Computed values

compound & symmetry & method & result \\
\hline
GaSe$_{3}$Sn & Cmc2$_{1}$, #36 & r2SCAN+rVV10 & average net Bader charge per Ga atom 1.06 e; average net Bader charge per Sn atom 1.13 e; average net Bader charge per Se atom -0.73 e \\
NbRh$_{5}$Zn$_{4}$ & P4/mmm, #123 & DFT (r2SCAN) & average net Bader charge per Nb atom 1.38 e; average net Bader charge per Rh atom -0.62 e; average net Bader charge per Zn atom 0.44 e \\
LiAgPdF5 & C2/c & DFT (r2SCAN) & average net Bader charge per Li atom 0.92 e; average net Bader charge per Ag atom 0.83 e; average net Bader charge per Pd atom 1.61 e; average net Bader charge per F atom -0.67 e \\
AlGe$_{5}$Mn$_{6}$Sc & P$\bar{6}$m2, #187 & DFT (r2SCAN) & average net Bader charge per Sc atom 1.56 e; average net Bader charge per Mn atom 0.13 e; average net Bader charge per Al atom 1.02 e; average net Bader charge per Ge atom -0.68 e \\
Sc4Sb2AsS & P2/m & DFT (r2SCAN) & average net Bader charge per Sc atom 1.62 e; average net Bader charge per Sb atom -1.56 e; average net Bader charge per As atom -1.80 e; average net Bader charge per S atom -1.55 e \\
F$_{2}$FeLiO$_{8}$P$_{2}$V & P1, #1 & r2SCAN+U & average net Bader charge per Li atom 0.92 e; average net Bader charge per Fe atom 2.10 e; average net Bader charge per V atom 2.34 e; average net Bader charge per P atom 3.89 e; average net Bader charge per O atom -1.46 e; average net Bader charge per F atom -0.73 e \\
V2Rh9Al & P4/mmm & DFT (r2SCAN) & average net Bader charge per V atom 1.30 e; average net Bader charge per Rh atom -0.50 e; average net Bader charge per Al atom 1.94 e \\
Mg$_{2}$O$_{6}$TeZn & R3, #146 & DFT (r2SCAN) & average net Bader charge per Mg atom 1.76 e; average net Bader charge per Zn atom 1.39 e; average net Bader charge per Te atom 3.39 e; average net Bader charge per O atom -1.38 e \\
Ca3Pt & Pnma & DFT (r2SCAN) & average net Bader charge per Ca atom 1.09 e; average net Bader charge per Pt atom -3.27 e \\
C6H16Cu2F4N2O6P2 & P21/c & r2SCAN+rVV10 & average net Bader charge per N atom -1.18 e; average net Bader charge per H atom 0.21 e; average net Bader charge per Cu atom 1.32 e; average net Bader charge per C atom 0.12 e; average net Bader charge per P atom 3.88 e; average net Bader charge per O atom -1.49 e \\
HfO$_{4}$Sr$_{2}$ & P4$_{2}$/ncm, #138 & DFT (r2SCAN) & average net Bader charge per Sr atom 1.59 e; average net Bader charge per Hf atom 2.66 e; average net Bader charge per O atom -1.46 e \\
Bi3InS6 & Cmc21 & r2SCAN+rVV10 & average net Bader charge per Bi atom 1.43 e; average net Bader charge per In atom 1.32 e; average net Bader charge per S atom -0.94 e \\
In$_{8}$Mg & I4/mmm, #139 & DFT (r2SCAN) & average net Bader charge per Mg atom 1.39 e; average net Bader charge per In atom -0.17 e \\
La8PdZn2 & C2/m & DFT (r2SCAN) & average net Bader charge per La atom 0.65 e; average net Bader charge per Pd atom -1.98 e; average net Bader charge per Zn atom -1.59 e \\
C$_{17}$H$_{12}$F$_{4}$O & P$\bar{1}$, #2 & r2SCAN+rVV10 & average net Bader charge per C atom 0.20 e; average net Bader charge per H atom 0.04 e; average net Bader charge per O atom -1.14 e; average net Bader charge per F atom -0.68 e \\
C$_{7}$HClKNO$_{4}$ & P2$_{1}$/c, #14 & r2SCAN+rVV10 & average net Bader charge per K atom 0.90 e; average net Bader charge per C atom 0.68 e; average net Bader charge per O atom -1.20 e; average net Bader charge per N atom -1.32 e; average net Bader charge per H atom 0.67 e; average net Bader charge per Cl atom -0.20 e \\
Fr2P3 & Fmmm & r2SCAN+rVV10 & average net Bader charge per Fr atom 0.76 e; average net Bader charge per P atom -0.51 e \\
Tb(HCO2)3 & R3m & DFT (r2SCAN) & average net Bader charge per Tb atom 2.34 e; average net Bader charge per H atom 0.14 e; average net Bader charge per C atom 1.67 e; average net Bader charge per O atom -1.29 e \\
Ca$_{5}$Se$_{8}$Y$_{3}$ & R$\bar{3}$m, #166 & r2SCAN+rVV10 & average net Bader charge per Ca atom 1.44 e; average net Bader charge per Y atom 1.78 e; average net Bader charge per Se atom -1.57 e \\
K11LiMn4O16 & I-42m & r2SCAN+U & average net Bader charge per K atom 0.85 e; average net Bader charge per Li atom 0.90 e; average net Bader charge per Mn atom 1.93 e; average net Bader charge per O atom -1.13 e \\
Ca$_{6}$NpO$_{8}$ & Fm$\bar{3}$m, #225 & r2SCAN+U & average net Bader charge per Ca atom 1.55 e; average net Bader charge per Np atom 2.32 e; average net Bader charge per O atom -1.45 e \\
I$_{8}$Na$_{6}$V & Fm$\bar{3}$m, #225 & r2SCAN+U+rVV10 & average net Bader charge per Na atom 0.86 e; average net Bader charge per V atom 1.25 e; average net Bader charge per I atom -0.80 e \\
Ba2Sr3Mg2 & Cmmm & DFT (r2SCAN) & average net Bader charge per Ba atom 0.65 e; average net Bader charge per Sr atom 0.60 e; average net Bader charge per Mg atom -1.54 e \\
AgS$_{14}$Si$_{2}$Y$_{6}$ & P1, #1 & DFT (r2SCAN) & average net Bader charge per Ag atom 0.48 e; average net Bader charge per Y atom 2.05 e; average net Bader charge per Si atom 2.72 e; average net Bader charge per S atom -1.30 e \\
Mg6ZnCoO8 & P4/mmm & r2SCAN+U & average net Bader charge per Mg atom 1.75 e; average net Bader charge per Zn atom 1.30 e; average net Bader charge per Co atom 1.32 e; average net Bader charge per O atom -1.64 e \\
La2AgAu4Ga3 & P-4m2 & DFT (r2SCAN) & average net Bader charge per La atom 1.68 e; average net Bader charge per Ag atom -0.14 e; average net Bader charge per Au atom -1.03 e; average net Bader charge per Ga atom 0.31 e \\
GaGeSb & R$\bar{3}$m, #166 & r2SCAN+rVV10 & average net Bader charge per Ga atom 0.26 e; average net Bader charge per Ge atom 0.02 e; average net Bader charge per Sb atom -0.28 e \\
CuNbPd$_{4}$ & C2/m, #12 & DFT (r2SCAN) & average net Bader charge per Nb atom 1.51 e; average net Bader charge per Pd atom -0.41 e; average net Bader charge per Cu atom 0.12 e \\
GeO$_{6}$Te$_{2}$ & P2$_{1}$/c, #14 & DFT (r2SCAN) & average net Bader charge per Ge atom 2.57 e; average net Bader charge per Te atom 2.42 e; average net Bader charge per O atom -1.23 e \\
Nb2MoO6 & C2/m & r2SCAN+U & average net Bader charge per Nb atom 2.65 e; average net Bader charge per Mo atom 2.05 e; average net Bader charge per O atom -1.22 e \\
Se$_{3}$Sn$_{2}$ & P$\bar{3}$m1, #164 & r2SCAN+rVV10 & average net Bader charge per Sn atom 1.09 e; average net Bader charge per Se atom -0.72 e \\
Cl$_{4}$TlV & I4$_{1}$/amd, #141 & r2SCAN+U+rVV10 & average net Bader charge per Tl atom 0.80 e; average net Bader charge per V atom 1.74 e; average net Bader charge per Cl atom -0.64 e \\